Computed values

Ni2Y2S5 (space group Cmcm) by r2SCAN+rVV10 => total magnetic moment per atom 0.0 Bohr magnetons per atom
VTaI6 (space group P42/m) by r2SCAN+U+rVV10 => total magnetic moment per atom 0.2 Bohr magnetons per atom
MgMnTa2Se6 (space group R-3m) by r2SCAN+rVV10 (remark: the magnetic order is undecided) => total magnetic moment per atom 0.3 Bohr magnetons per atom
TiGaN (space group P4/mmm) by r2SCAN => total magnetic moment per atom 0.0 Bohr magnetons per atom
Ga2Sn2O3 (space group P1) by r2SCAN+rVV10 => total magnetic moment per atom 0.0 Bohr magnetons per atom
In2CuGe2N5 (space group Cmc21) by r2SCAN => total magnetic moment per atom 0.0 Bohr magnetons per atom
BaFe2P2O8 (space group P1) by r2SCAN+U => total magnetic moment per atom 0.0 Bohr magnetons per atom
GaMn2C (space group P63/mmc) by r2SCAN => total magnetic moment per atom 0.0 Bohr magnetons per atom
AlNi2O4 (space group P4332) by r2SCAN => total magnetic moment per atom 0.4 Bohr magnetons per atom
Nb2TiO4 (space group P1) by r2SCAN+U => total magnetic moment per atom 0.0 Bohr magnetons per atom
Cr25Ge3 (space group P-4m2) by r2SCAN => total magnetic moment per atom 0.1 Bohr magnetons per atom
RuGa2O7 (space group P21/c) by r2SCAN+rVV10 => total magnetic moment per atom 0.0 Bohr magnetons per atom
In3GdO6 (space group P-3m1) by r2SCAN => total magnetic moment per atom 0.0 Bohr magnetons per atom
BiBO3 (space group R-3c) by r2SCAN+rVV10 => total magnetic moment per atom 0.0 Bohr magnetons per atom
GaMn2Ti2C3 (space group P63/mmc) by r2SCAN => total magnetic moment per atom 0.0 Bohr magnetons per atom
CoSc2ZrO6 (space group Pcca) by r2SCAN+U (remark: the magnetic order is undecided) => total magnetic moment per atom 0.0 Bohr magnetons per atom
Ge3O5 (space group P1) by r2SCAN => total magnetic moment per atom 0.0 Bohr magnetons per atom
AuTh4As3 (space group R-3m) by r2SCAN+rVV10 => total magnetic moment per atom 0.0 Bohr magnetons per atom
ZrO2 (space group Pa-3) by r2SCAN => total magnetic moment per atom 0.0 Bohr magnetons per atom
Cu15O20As2 (space group C2/m) by r2SCAN (remark: the magnetic order is undecided) => total magnetic moment per atom 0.0 Bohr magnetons per atom
CuBiBaF7 (space group C2/m) by r2SCAN => total magnetic moment per atom 0.0 Bohr magnetons per atom
Li2Mn3Ga2Te8 (space group F222) by r2SCAN => total magnetic moment per atom 0.0 Bohr magnetons per atom
Cu2Y2O5 (space group Pbam) by r2SCAN+U => total magnetic moment per atom 0.0 Bohr magnetons per atom
CuPd4Ni3 (space group P4mm) by r2SCAN (remark: the magnetic order is undecided) => total magnetic moment per atom 0.4 Bohr magnetons per atom
PdSnGe (space group C2/m) by r2SCAN => total magnetic moment per atom 0.0 Bohr magnetons per atom
eta-Ta2N3 (space group Pnma) by r2SCAN => total magnetic moment per atom 0.0 Bohr magnetons per atom
Ta3SiBi2 (space group P4/nmm) by r2SCAN+rVV10 => total magnetic moment per atom 0.0 Bohr magnetons per atom
FeCuCs2Cl6 (space group I4/mmm) by r2SCAN+U+rVV10 => total magnetic moment per atom 0.3 Bohr magnetons per atom
HfGaN (space group Pm) by r2SCAN => total magnetic moment per atom 0.0 Bohr magnetons per atom
TiFe2BaO6 (space group Cm) by r2SCAN+U => total magnetic moment per atom 0.2 Bohr magnetons per atom
MoHfO4 (space group P2/c) by r2SCAN+U => total magnetic moment per atom 0.0 Bohr magnetons per atom
MoInO3 (space group Pc) by r2SCAN => total magnetic moment per atom 0.0 Bohr magnetons per atom